r²SCAN + spin-orbit coupling + Boltzmann transport gives Mg1 Ru2 Sc3 [P4/mmm] (remark: the same calculation in r2SCAN missed its lab check) an a-axis phonon-limited resistivity at 373 K of 17.1 μΩ-cm, a phonon-limited electrical resistivity along c at 373 K of 14.0 μΩ-cm and a phonon-limited electrical resistivity at 373 K, averaged over directions of 15.9 μΩ-cm.